{"compound": "tetragonal Hg2OTe", "space_group": "I-42d", "method": "PBEsol", "elastic stiffness constant C44 [GPa]": 16.35, "ν (Hill average)": 0.443, "longitudinal wave velocity of the polycrystalline aggregate [km s⁻¹]": 2.798, "speed of sound (shear waves, polycrystal) [km s⁻¹]": 0.892, "elastic-constant Debye temperature T_D [K]": 104.3}
{"compound": "tetragonal BeTe", "space_group": "P4_2/mnm", "system": "at 1 GPa", "method": "r2SCAN", "lowest Γ-point phonon frequency excluding acoustic modes (imaginary reported as negative) [cm⁻¹]": 18.86, "orientation-averaged phonon thermal conductivity at 300 K [W/m·K]": 27.63, "basal-plane (⊥ c) lattice thermal conductivity at T = 300 K [W/m·K]": 21.82, "c-axis lattice thermal conductivity at 300 K [W/m·K]": 39.25, "directionally averaged lattice thermal conductivity at 300 K without isotope scattering [W/m·K]": 33.58}